DFT results

crystal  symmetry  system  theory  volume per atom [Å^3/atom]
As4SeS2  R-3m, #166  -  r2SCAN+rVV10  21.7
Nb2NiBi  P2_1/m, #11  -  HISS  17.8
PbGeSi  P-3m1  -  HISS  26.2
CdSn4Se5  I4/m, #87  +0.75% biaxial strain in the (001) plane  PBEsol  25.9